Crystal, Space group, Functional, Remark, Largest atomic moment [μB], Magnetisation [T], Lead of parallel spins over the best other order [meV per magnetic atom]
VBr3, "P-1, No. 2", r²SCAN+U+rVV10, the magnetic order is undecided, 1.86, 0.21, 0.0